{"formula": "FeTi2Si2", "sg": "P4/mbm", "xc": "PET-OMat-S (machine-learned potential)", "average volume per atom [Å^3/atom]": 14}